First-principles data

Crystal & Space group & Theory & E$_{f}$ [eV/atom] & measured \\
\hline
Cd$_{4}$BeO$_{5}$ & P2$_{1}$ & DFT (r2SCAN) & -1.5 & - \\
Sr$_{2}$AlSbO$_{5}$ & P4/nmm & DFT (r2SCAN) & -2.7 & - \\
spinel manganese dioxide & - & r2SCAN+U & -1.8 & MnO2 (phase not stated): formation enthalpy -519.7 kJ/mol (298 K) \\
LuTaRu$_{4}$Sn$_{2}$ & R-3m & DFT (r2SCAN) & -0.5 & - \\